Li2FeTe2 (P-4m2), +0.5% biaxial strain in the (001) plane by GGA-PBEsol (remark: not the ground state) => D(E) averaged from about 0.2 eV below to about 0.2 eV above E_F 0.887 states/eV per atom, spin polarisation in the vicinity of the Fermi level -86.70 %, maximum site-projected spin moment 3.233 μ_B, strain energy per atom 0.116 meV per atom, average in-plane stress (tensile positive) 0.206 GPa
Al3GaB2N6 (P1) by GGA-PBE => calculated electronic band gap 4.55 eV
4H-silicon carbide, P63mc starting geometry by GW (G0W0 from PBE) => calculated electronic band gap 3.06 eV [observed: band gap = 3.26 eV (4H, indirect)]
Ag4AlVO6 (F222), +2% uniaxial strain along [010] by GGA-PBE => strain energy per atom 0.671 meV per atom, axial stress under uniaxial loading (tensile positive) 1.062 GPa